Calculated properties

At the ωB97X-D3(BJ) level, gaseous Al(SH)2⁺ (singlet, cation of: bis(sulfanyl)aluminium) shows a ZPE of 0.514 eV, a minimum harmonic frequency ω_min of 122 cm^-1 and a harmonic wavenumber of the highest-frequency mode of 2690 cm^-1.